Simulation summary

Q: What does transition-state theory on rev-vdW-DF2//r²SCAN+rVV10 (no better than guessing on published processes) give for the initial uptake of bis(ethylcyclopentadienyl)ruthenium after the inhibitor acetylacetone (enol) (100 Pa; a full layer wherever it stays) on native copper oxide, modeled as Cu$_2$O(100) with 5.6 bridging OH groups per nm², versus SiOCH, modeled as methylated amorphous SiO$_2$ with 2.8 Si-CH$_3$ and 1.4 OH groups per nm² (gas-phase precursor at a pressure of 10 Pa) (remark: this method missed its lab check on sticking probabilities; first steps on ideal surfaces, not a film's selectivity; one patch of a glass that a learned potential made; the slab may have a lower form; this approach missed its lab check on selectivity; uptake on SiOCH may be too high; uptake on oxidised Cu may be too low)?
A: The log₁₀(r(oxidised Cu)/r(SiOCH)), T = 250 °C is -14.0 and the log₁₀(r(oxidised Cu)/r(SiOCH)), T = 350 °C is -11.8.